crystal & space group & case & functional & remark & result \\
\hline
antiperovskite Cr3GaN & Pm-3m & +2% (001) biaxial strain & SCAN & - & N(E) within ~0.2 eV of EF 0.894 states/eV per atom \\
ordered Hf0.5Ti0.5W2 & F-43m & - & PW91 & - & N(E) within ~0.2 eV of EF 0.441 states/eV per atom \\
niobium nickel silicide NbNiSi & F-43m & - & revPBE & - & N(E) within ~0.2 eV of EF 0.976 states/eV per atom; Fermi-surface average of vF 3.021 10⁵ m/s \\
gold lead phosphide Au2PbP2 & Cmcm & - & r2SCAN & - & N(E) within ~0.2 eV of EF 0.328 states/eV per atom \\
ZrHfSiGe & Pm & in the unit cell of ZrTiSiGe & RPBE & - & N(E) within ~0.2 eV of EF 0.212 states/eV per atom \\
intermetallic Fe2CoCu & Cmmm & - & PBEsol & doubtful & N(E) within ~0.2 eV of EF 0.789 states/eV per atom \\
Bi-IV & Cmce & +3.6% shear deformation between [010] and [100] & TPSS & doubtful: the k-mesh, or the interpolation on it, may be too coarse & N(E) within ~0.2 eV of EF 0.551 states/eV per atom \\
BaPd2PSb & P4mm & - & SCAN & doubtful & N(E) within ~0.2 eV of EF 0.324 states/eV per atom \\
intermetallic CeAuSn & P6_3mc & +2% uniaxial strain parallel to [0001] & MS2 & - & N(E) within ~0.2 eV of EF 2.023 states/eV per atom; spin polarisation in the vicinity of the Fermi level 95.61 %; maximum spin magnetic moment on a single atom 0.782 μB \\
L11 PtCu & R-3m & - & r2SCAN & - & N(E) within ~0.2 eV of EF 0.402 states/eV per atom; Fermi-surface average of vF 7.917 10⁵ m/s \\
intermetallic TiTaCo2 & P4/mmm & - & PBEsol & - & N(E) within ~0.2 eV of EF 0.862 states/eV per atom; Fermi-surface average of vF 2.672 10⁵ m/s \\
lead hafnium ruthenium oxide Pb2HfRuO6 & Fm-3m & - & PBE & - & N(E) within ~0.2 eV of EF 0.291 states/eV per atom; spin polarisation in the vicinity of the Fermi level -96.73 %; maximum spin magnetic moment on a single atom 1.478 μB \\
PtNi3GeSi3 & Pm & - & PBE & - & N(E) within ~0.2 eV of EF 0.329 states/eV per atom \\
tin lead silicide Sn2PbSi & R3m & in the unit cell of Sn2GeSi & LAK & - & N(E) within ~0.2 eV of EF 0.054 states/eV per atom \\
GePb3 & P-4m2 & at p = 2 GPa & PBEsol & - & N(E) within ~0.2 eV of EF 0.225 states/eV per atom \\
ordered In0.75Ga0.25 & Cmmm & - & LDA & - & N(E) within ~0.2 eV of EF 0.407 states/eV per atom \\